crystal & symmetry & case & method & remark & result \\
\hline
MnP-type tungsten monophosphide & Pnma & - & RPA@r2SCAN & - & formation enthalpy -0.38 eV atom⁻¹ \\
Ru8Ga & I4/mmm & - & PBEsol & - & formation enthalpy 0.03 eV atom⁻¹ \\
tetragonal MgPRh5 & P4/mmm & - & SevenNet-l3i5 (machine-learned potential) & - & Hill-averaged shear modulus G_H 60.52 GPa; E_Hill 164.5 GPa; elastic stiffness coefficient c11 269.0 GPa; elastic stiffness coefficient c12 189.8 GPa; elastic stiffness coefficient c13 146.4 GPa; elastic stiffness coefficient c33 257.1 GPa \\
cubic CdPb3Te4 & P-43m & - & LAK & doubtful: it includes the strain energy of another functional's geometry & formation enthalpy -0.37 eV atom⁻¹ \\
orthorhombic NO2YZr & I212121 & - & HSE06 & - & formation enthalpy -2.94 eV atom⁻¹ \\
orthorhombic MnPt7 & Cmmm & (001) in-plane biaxial strain of -1.5% & PBEsol & - & magnetization M 0.53 μB per atom \\
trigonal Ge2NiPdPt2 & P3m1 & under 4.5 GPa pressure & LAK & - & average DOS within approximately ±0.2 eV of the Fermi level 0.355 states/eV per atom \\
orthorhombic elemental chlorine (Cl) & Cmce & - & GW (G0W0@HSE06) & - & computed E_g 7.02 eV \\
BaCa3Se4 & I4/mmm & - & EV93 & - & hole effective mass m_h* harmonically averaged over directions 0.511 m0 \\
monoclinic Cu2GaTe4Zn & C2 & - & PBEsol & - & average DOS within approximately ±0.4 eV of the Fermi level 0.411 states/eV per atom; relative energy vs. I-42m ordering -1.333 meV per atom \\
orthorhombic IrTaTi2 & Ama2 & - & HSE06 & doubtful: it includes the strain energy of another functional's geometry & formation enthalpy -0.64 eV atom⁻¹ \\
tetragonal ordered TaW0.8Mo0.2 & P4/mmm & -1.5% uniaxial deformation along [110] & PBEsol & - & average DOS within approximately ±0.2 eV of the Fermi level 0.652 states/eV per atom; strain-induced change in total energy 2.600 meV per atom; uniaxial stress σ (positive in tension) -3.684 GPa \\
L21 Fe2MnSi & - & (001) in-plane biaxial strain of -1% & HSE06 & - & computed E_g 0.00 eV \\
monoclinic Mo3TaW & Cm & (001) in-plane biaxial strain of -2.4% & PBEsol & - & cell volume per atom 15.5 Å^3/atom \\
trigonal F6Hg3S2Si & P-3m1 & - & rev-vdW-DF2 & - & formation enthalpy -1.84 eV atom⁻¹ \\
monoclinic Co2Nb3Si4Ta & Cm & - & PBEsol & - & formation enthalpy -0.76 eV atom⁻¹ \\